Simulation summary

At the r²SCAN level, Ga2AuMgBa [Imm2] shows a permittivity at 633 nm (ε1) of 6.5 and a permittivity at 633 nm (ε2) of 29.
At the r²SCAN level, Al4GaPt [I41/amd] shows a mean interband ε2 from 800 to 2500 nm of 13.
At the r²SCAN level, In2Pd4La3 [C2/m] shows a field gradient Vzz (In) of 13.0 ×10²¹ V/m², a field gradient's asymmetry (In) of 0.10, a quadrupole coupling size (In) of 243 MHz and a highest NQR line (In) of 40.5 MHz.
According to r²SCAN, scheelite-type sodium perrhenate has a hole mass (in the ab plane) of 3.9 m_e and a hole mass (along c) of 6.7 m_e.
According to r²SCAN, strontium hafnate [P4mm] has a bulk modulus of 169 GPa.
According to r²SCAN, NaGeTeO5 [C2/c] has a plasma frequency of 1.43 eV, a rms Fermi velocity of 3.90 ×10⁵ m/s, a resistivity times mean free path of 99.6 ×10⁻¹⁶ Ω m², a lowest plasma frequency of 0.63 eV, a highest plasma frequency of 2.24 eV and a resistivity times mean free path along best axis of 43.8 ×10⁻¹⁶ Ω m².
According to r²SCAN, ZnFe4 [I4/m] has a unscreened plasma energy of free electrons of 6.43 eV, a lowest plasmon of 15.52 eV, a plasmonic quality −ε1/ε2 at 633 nm of 0.29, a sunlight absorbed by an opaque piece of 36 %, a daylight through a 10 nm film of 29 % and a width of hyperbolic range of 0.00 eV.
At the r²SCAN level, La2TiZnAs2O2 [P-4m2] shows an energy of formation of -2.13 eV/atom.
At the r²SCAN level, magnesium heptaboride [Imma] shows an electron mass (along b) of 0.38 m_e, an electron mass (along a) of 0.63 m_e and an electron mass (along c) of 1.7 m_e.
At the r2SCAN+rVV10 level, GaCsS3 [P21/c] shows a hole mass (at 3° from the normal to the bc plane) of 1.9 m_e, a hole mass (along b) of 3.5 m_e and a hole mass (at 3° from c) of 4.5 m_e.
According to HSE, C4H12CuN2O6 [C2/c] has a sizes of the largest moments within atomic spheres (Cu) of 0.74 μB.
According to r2SCAN+rVV10, Au2BaTe2S6 [P-1] has an elastic constant (C11) of 20.1 GPa, an elastic constant (C12) of 8.9 GPa, an elastic constant (C13) of 9.0 GPa, an elastic constant (C22) of 26.0 GPa, an elastic constant (C23) of 11.8 GPa and an elastic constant (C33) of 28.4 GPa.
According to r²SCAN, PuPbNa2F8 [Pmmm] has a mean electron mass of 14.00 m_e.
According to r²SCAN, Ga8Rh3Tm3 [Immm] has an absorption of a small sphere in water (400 to 700 nm) of 13 μm²/μm³ and an absorption of a small sphere in water (700 to 1350 nm) of 5.7 μm²/μm³.
According to r²SCAN, MgSc2S3 [Pnma] has an interband ε2 (0.5 eV) of 32, an interband ε2 (0.75 eV) of 23, an interband ε2 (1 eV) of 8.3, an interband ε2 (1.25 eV) of 4.5, an interband ε2 (1.5 eV) of 3.7 and an interband ε2 (2 eV) of 2.2.
According to r2SCAN shifted to the HSE06 gap, MoPrO4Cl [P21/c] has a refractive index at long wavelengths of 2.09, an electronic permittivity of 4.36, a refractive index at 589 nm of 2.14, a birefringence at long wavelengths of 0.033, a birefringence at 589 nm of 0.036 and a Abbe number of 27.